alpha-quartz GeO2, diffusion of interstitial chromium, path: the lowest for long-range travel along one line, charge +3 / r2SCAN (remark: a rival form or path lies close; the supercell may bias an open shell's anisotropy; not checked against measurements) / migration barrier at a hydrostatic volumetric strain of -1.5%: 0.717 eV / migration barrier at a hydrostatic volumetric strain of +1.5%: 0.695 eV / migration energy at -2% biaxial strain in the (001) plane: 0.703 eV / migration energy at +2% biaxial strain in the (001) plane: 0.668 eV / lowest migration barrier over all orientations with uniaxial stress along [100] giving -1% strain: 0.711 eV / lowest migration barrier over all orientations with uniaxial stress along [100] giving +1% strain: 0.699 eV
orthorhombic rhodium silicide (RhSi) (#62), Ni_i center / r2SCAN (remark: not checked against measurements) / dissolution energy of Ni, referenced to bulk Ni: 1.30 eV
bare tetragonal SrTiO3(001), TiO2-ended, ordered monolayer of the phosphonic acid C8H19O3P (R-PO(OH)2 → RPO3H* + H*, R = octyl, H* on a surface anion), 2.2 molecules per nm², 2 per cell / BEEF-vdW on rev-vdW-DF2 geometries (remark: not checked against measurements) / reaction energy per molecule relative to the uncoated surface and gas-phase molecules (negative = favorable): -3.12 eV
pristine GaAs (110) facet, N atom (in NH2; bonded to 2 H, and to Ga of the surface) of the adsorbed product of the step NH3 → NH2* + H* (NH3 dissociates at a bond to H), adsorbed at an areal density of 0.74/nm² / PBEsol ΔSCF on r2SCAN+rVV10 geometries (remark: not checked against measurements; the product may have lower forms) / N 1s CLS relative to N coordinated to 3 H in an isolated NH3 molecule: -3.58 eV
Ir(111)-(2×2) with 0.25 ML of O in fcc sites, Cl atom (bonded to Nb, and to Ir of the surface; one of 2 alike) of intact adsorbed NbCl5, adsorbed at an areal density of 0.98/nm² / r2SCAN on r2SCAN+rVV10 geometries (remark: partly dissociated, with a bond stretched by over 18%; at best metastable, as a reacted form is lower; a bond of the surface opens) / ground-state Bader charge of Cl: -0.45 e / Cl Bader charge (core-hole state, incl. hole charge): 0.03 e / gain in QTAIM electron population of the adsorbate due to the core hole (exaggerates the charge transfer): 0.59 / peak-to-peak variation of the initial-state chlorine 2p3/2 shift among like atoms: 0.08 eV
zinc blende Zn0.67Mg0.33O doped with Y on 12.5% of cation sites, charge-compensated by cation vacancies on 6.25% of cation sites, zero pressure, one Zn23Mg16Y6O48 SQS / LDA (remark: not checked against measurements) / ΔE vs. wurtzite (B4): 30.3 meV per formula unit
ZrSi2(021) slab with one As atom substituted at the Zr site 4.3 Å below its Si-terminated surface, axes labelled so that c < a < b / RPBE on rescaled rev-vdW-DF2 geometries (remark: the same calculation in rev-vdW-DF2 missed its lab check on pure metals; reference state: metastable, as a structure with a displaced host atom lies lower) / segregation energy E_seg with respect to the same type of site at a depth of 4.6 Å (negative if this site is favoured): 0.21 eV
gaseous SiF3(NEt2), name: (diethylamino)trifluorosilane / G0W0@ωB97X-D3(BJ)//ωB97X-D3(BJ) (remark: not checked against measurements) / IE of occupied level 18, numbered from the top with degenerate levels merged: 20.5 eV / IE of occupied level 19, numbered from the top with degenerate levels merged: 21.4 eV / IE of occupied level 20, numbered from the top with degenerate levels merged: 23.6 eV / IE of occupied level 21, numbered from the top with degenerate levels merged: 24.9 eV / IE of occupied level 22, numbered from the top with degenerate levels merged: 28.6 eV / IE of occupied level 23, numbered from the top with degenerate levels merged: 37.4 eV